GGA-PBEsol predicts that cinnabar-type mercury(II) selenide (+4.5% biaxial strain in the (10-10) plane, other dimensions held) has a nearest-neighbor distance averaged over all atoms of 2.528 angstrom, a shortest bond length from Hg to its first coordination sphere of 2.526 angstrom and a longest Hg bond length in the first coordination shell of 2.532 angstrom.

GGA-PBE gives TiZrSn₂O₆ (Pmm2) (+3% uniaxial strain along [001], other dimensions held) a nearest-neighbor distance averaged over all atoms of 2.005 angstrom, a shortest bond length from Ti to its first coordination sphere of 1.711 angstrom and a longest Ti bond length in the first coordination shell of 1.711 angstrom.

r²SCAN predicts that Zn₅SSe₂Te₂ (Imm2) (-2.4% uniaxial strain along [100], other dimensions held) has a nearest-neighbor distance averaged over all atoms of 2.453 angstrom, a shortest bond length from Te to its first coordination sphere of 2.581 angstrom and a longest Te bond length in the first coordination shell of 2.591 angstrom.

r²SCAN gives KLaNb2O6 (P4/mmm) (+3.6% shear strain between [001] and [100]) a nearest-neighbor distance averaged over all atoms of 2.166 angstrom, a shortest bond length from Nb to its first coordination sphere of 1.987 angstrom and a longest Nb bond length in the first coordination shell of 2.034 angstrom.

GGA-PBE gives ordered ZnS₀.₅Se₀.₅ (P-4m2) (+3% biaxial strain in the (001) plane, other dimensions held) a nearest-neighbor distance averaged over all atoms of 2.450 angstrom, a shortest bond length from Se to its first coordination sphere of 2.511 angstrom and a longest Se bond length in the first coordination shell of 2.511 angstrom.

r²SCAN predicts that Hf6ZrN7 (C2/m) (+2.4% biaxial strain in the (001) plane, other dimensions held) has a nearest-neighbor distance averaged over all atoms of 2.260 angstrom, a shortest bond length from Hf to its first coordination sphere of 2.231 angstrom and a longest Hf bond length in the first coordination shell of 2.322 angstrom.

rev-vdW-DF2 predicts that GeInSbS₄ (R3m) (on the lattice of GeBiSbS4) has a nearest-neighbor distance averaged over all atoms of 2.631 angstrom and an average In-site bond length (6 nearest neighbors) of 2.698 angstrom.

GGA-PBEsol gives Nb₃Zr₂C₂N₃ (Cm) (+4.5% uniaxial strain along [100], other dimensions held) a nearest-neighbor distance averaged over all atoms of 2.220 angstrom, a shortest bond length from C to its first coordination sphere of 2.170 angstrom and a longest C bond length in the first coordination shell of 2.313 angstrom.

GGA-PBE gives Co₃RuSi₄ (R3) (+3% biaxial strain in the (0001) plane, other dimensions held) a nearest-neighbor distance averaged over all atoms of 2.340 angstrom, a shortest bond length from Co to its first coordination sphere of 2.316 angstrom and a longest Co bond length in the first coordination shell of 2.866 angstrom.

PBE+D3(BJ) gives TiHfSe4 (P-6m2) (on the lattice of TiReSe4) a nearest-neighbor distance averaged over all atoms of 2.577 angstrom and an average Hf-site bond length (6 nearest neighbors) of 2.618 angstrom.

GGA-PBEsol predicts that HfTi2NbN4 (P4mm) (+1.5% biaxial strain in the (100) plane, other dimensions held) has a nearest-neighbor distance averaged over all atoms of 2.128 angstrom, a shortest bond length from Ti to its first coordination sphere of 2.045 angstrom and a longest Ti bond length in the first coordination shell of 2.259 angstrom.

r²SCAN predicts that Ta₂TiHfSi₈ (Pm) (-3.6% biaxial strain in the (001) plane, other dimensions held) has a nearest-neighbor distance averaged over all atoms of 2.439 angstrom, a shortest bond length from Ti to its first coordination sphere of 2.481 angstrom and a longest Ti bond length in the first coordination shell of 2.796 angstrom.